DFT results

Calculations on the gas-phase dissociative electron attachment e⁻ + SiH(OEt)2 → Si(OEt)2 + H⁻ with ωB97M-V//ωB97X-D3(BJ) (remark: not checked against measurements) yield a thermochemical threshold energy at 0 K of 0.79 eV.

With B2GP-PLYP-D3(BJ)//ωB97X-D3(BJ), we obtain for the gas-phase dissociative electron attachment e⁻ + AlH2(SH) → AlH(SH) + H⁻ (remark: not checked against measurements) a thermochemical threshold energy at 0 K of 2.96 eV.

Calculations on the fragmentation of an isolated Zr(NCO)$_{4}$ molecule into Zr(NCO)$_{3}$⁻ and NCO upon electron attachment with ωB97M-V//ωB97X-D3(BJ) (remark: not checked against measurements; a ground state's spin is unsure) yield a thermochemical threshold energy at 0 K of 3.58 eV.

With ωB97M-V//ωB97X-D3(BJ), we obtain for the gas-phase dissociative electron attachment e⁻ + MoMeCl3 → MoCl3⁻ + CH3 (remark: not checked against measurements) a thermochemical threshold energy at 0 K of -0.30 eV.

With PBE0-D3(BJ)//ωB97X-D3(BJ), we obtain for the gas-phase ion-pair formation e⁻ + RuMe(CO) → RuMe⁻ + CO⁺ + e⁻ (remark: not checked against measurements) a thermochemical threshold energy at 0 K of 15.50 eV.

With B2GP-PLYP-D3(BJ)//ωB97X-D3(BJ), we obtain for the reaction W(CO)$_{3}$(NH$_{3}$)(g) + e⁻ → W(CO)$_{2}$(NH$_{3}$)(g) + CO⁺(g) + 2e⁻ (remark: not checked against measurements) a thermochemical threshold energy at 0 K of 17.19 eV.

With B2GP-PLYP-D3(BJ)//ωB97X-D3(BJ), we obtain for the gas-phase dissociative ionization e⁻ + IrMeF3 → IrMeF2 + F⁺ + 2 e⁻ (remark: not checked against measurements; a ground state's spin is unsure) a thermochemical threshold energy at 0 K of 20.01 eV.

Calculations on dissociative electron ionisation of an isolated SiHClBr molecule giving neutral SiClBr, H⁺ and 2 outgoing electrons with ωB97M-V//ωB97X-D3(BJ) (remark: not checked against measurements) yield a thermochemical threshold energy at 0 K of 15.32 eV.

Calculations on the gas-phase ion-pair formation e⁻ + Ni(EtCp)F → NiF⁻ + EtCp⁺ + e⁻ with r2SCAN-D4//ωB97X-D3(BJ) (remark: not checked against measurements; a ground state's spin is unsure) yield a thermochemical threshold energy at 0 K of 9.98 eV.

Calculations on dissociative electron ionisation of an isolated CBr$_{2}$I molecule giving neutral CBrI, Br⁺ and 2 outgoing electrons with ωB97M-V//ωB97X-D3(BJ) (remark: not checked against measurements) yield a thermochemical threshold energy at 0 K of 14.07 eV.

Calculations on the gas-phase dissociative ionization e⁻ + Ga(C5Me5) → Ga + C5Me5⁺ + 2 e⁻ with B2GP-PLYP-D3(BJ)//ωB97X-D3(BJ) (remark: not checked against measurements) yield a thermochemical threshold energy at 0 K of 10.26 eV.

Calculations on the Cl⁻ + SeO⁺ ion-pair channel of gas-phase SeOCl under electron impact with PBE0-D3(BJ)//ωB97X-D3(BJ) (remark: not checked against measurements) yield a thermochemical threshold energy at 0 K of 9.00 eV.

With CCSD(T)//ωB97X-D3(BJ), we obtain for the O⁻ + IrO(OH)⁺ ion-pair channel of gas-phase IrO$_{2}$(OH) under electron impact (remark: not checked against measurements; some of this molecule's thresholds have a large triples correction) a thermochemical threshold energy at 0 K of 12.88 eV.

With B2GP-PLYP-D3(BJ)//ωB97X-D3(BJ), we obtain for dissociative electron attachment to gas-phase CHBrI$_{2}$ yielding CHBrI⁻ + I (remark: not checked against measurements) a thermochemical threshold energy at 0 K of 0.20 eV.

Calculations on the gas-phase ion-pair formation e⁻ + IrF3 → IrF2⁺ + F⁻ + e⁻ with B2GP-PLYP-D3(BJ)//ωB97X-D3(BJ) (remark: not checked against measurements) yield a thermochemical threshold energy at 0 K of 10.25 eV.

Calculations on dissociative electron ionisation of an isolated LaCl$_{2}$I molecule giving neutral LaCl$_{2}$, I⁺ and 2 outgoing electrons with CCSD(T)//ωB97X-D3(BJ) (remark: not checked against measurements; includes a large, rough spin-orbit shift) yield a thermochemical threshold energy at 0 K of 14.07 eV.

With r2SCAN-D4//ωB97X-D3(BJ), we obtain for the H⁻ + OsH⁺ ion-pair channel of gas-phase OsH$_{2}$ under electron impact (remark: not checked against measurements) a thermochemical threshold energy at 0 K of 10.50 eV.

With B2GP-PLYP-D3(BJ)//ωB97X-D3(BJ), we obtain for dissociative electron attachment to gas-phase SiCl$_{2}$(NH$_{3}$) giving SiCl(NH$_{3}$)⁻ (a weakly bound complex of fragments) + Cl (remark: not checked against measurements) a thermochemical threshold energy at 0 K of 3.86 eV.

With CCSD(T)//ωB97X-D3(BJ), we obtain for the gas-phase dissociative ionization e⁻ + EtCpH → EtCp⁺ + H + 2 e⁻ (parent molecule: 1-ethylcyclopentadiene) (remark: a ground state's spin is unsure) a thermochemical threshold energy at 0 K of 11.47 eV.

With ωB97M-V//ωB97X-D3(BJ), we obtain for the gas-phase dissociative ionization e⁻ + (SiMeCl2)2 → CH3SiClSiCl2CH3 + Cl⁺ + 2 e⁻ (parent molecule: 1,1,2,2-tetrachloro-1,2-dimethyldisilane) (remark: not checked against measurements) a thermochemical threshold energy at 0 K of 17.77 eV.

With r2SCAN-D4//ωB97X-D3(BJ), we obtain for the gas-phase ion-pair formation e⁻ + GaCl2(OPh) → GaCl(OPh)⁺ (rearranged) + Cl⁻ + e⁻ (remark: not checked against measurements) a thermochemical threshold energy at 0 K of 7.95 eV.

Calculations on dissociative electron ionisation of an isolated GaCl(PH$_{3}$) molecule giving neutral Ga(PH$_{3}$), Cl⁺ and 2 outgoing electrons with r2SCAN-D4//ωB97X-D3(BJ) (remark: not checked against measurements) yield a thermochemical threshold energy at 0 K of 17.61 eV.

Calculations on the reaction Sn(SiCl$_{3}$)Cl$_{3}$(g) + e⁻ → SnCl$_{3}$(g) + SiCl$_{3}$⁺(g) + 2e⁻ with r2SCAN-D4//ωB97X-D3(BJ) (remark: not checked against measurements) yield a thermochemical threshold energy at 0 K of 10.32 eV.

With ωB97M-V//ωB97X-D3(BJ), we obtain for the gas-phase ion-pair formation e⁻ + WOCl4(PMe3) → WOCl4⁻ + PMe3⁺ + e⁻ (remark: not checked against measurements) a thermochemical threshold energy at 0 K of 5.00 eV.

With B2GP-PLYP-D3(BJ)//ωB97X-D3(BJ), we obtain for the gas-phase dissociative electron attachment e⁻ + ZrOBr2 → ZrBr2⁻ + O (remark: not checked against measurements; a ground state's spin is unsure) a thermochemical threshold energy at 0 K of 6.18 eV.

Calculations on the gas-phase electron-impact dissociative ionization e + Zr(GeH$_{3}$)Cl$_{3}$ → ZrCl$_{3}$⁺ + GeH$_{3}$ + 2e with r2SCAN-D4//ωB97X-D3(BJ) (remark: not checked against measurements) yield a thermochemical threshold energy at 0 K of 10.05 eV.

Calculations on dissociative electron attachment to gas-phase GaFCl$_{2}$ yielding GaFCl⁻ + Cl with CCSD(T)//ωB97X-D3(BJ) (remark: not checked against measurements) yield a thermochemical threshold energy at 0 K of 1.15 eV.

Calculations on the gas-phase ion-pair formation e⁻ + BCl3(AsH3) → BCl2(AsH3)⁺ + Cl⁻ + e⁻ with ωB97M-V//ωB97X-D3(BJ) (remark: not checked against measurements) yield a thermochemical threshold energy at 0 K of 7.00 eV.

With PBE0-D3(BJ)//ωB97X-D3(BJ), we obtain for the fragmentation of an isolated Pt(C$_{2}$H$_{4}$)(CO)$_{3}$ molecule into Pt(C$_{2}$H$_{4}$)(CO)$_{2}$⁻ and CO upon electron attachment (remark: not checked against measurements) a thermochemical threshold energy at 0 K of -0.23 eV.

Calculations on dissociative electron ionisation of an isolated CF$_{2}$BrI molecule giving neutral CFBrI, F⁺ and 2 outgoing electrons with ωB97M-V//ωB97X-D3(BJ) yield a thermochemical threshold energy at 0 K of 22.27 eV.

Calculations on the gas-phase dissociative electron attachment e⁻ + BH(OEt) → BH⁻ + OEt with CCSD(T)//ωB97X-D3(BJ) (remark: not checked against measurements; a structure keeps a stray imaginary mode) yield a thermochemical threshold energy at 0 K of 4.89 eV.

With PBE0-D3(BJ)//ωB97X-D3(BJ), we obtain for the gas-phase ion-pair formation e⁻ + Si(allyl)Cl3 → Si(allyl)Cl2⁺ + Cl⁻ + e⁻ (remark: not checked against measurements) a thermochemical threshold energy at 0 K of 8.16 eV.